La6SbAs3Se2 (C2)
functional: PBEsol
bulk modulus: 71 GPa